First-principles data

Compound, System, Method, Entropy relative to the separated reactants at 298 K and 1 bar [J/(mol K)], Hirshfeld fragment charge (first reactant) [e]
entrance-channel complex for gas-phase formation of CH3Si(CH3)2SiH2Cl from SiCl(CH3)3 and SiH2 by insertion, singlet, ωB97X-D3(BJ), -130.3, 0.24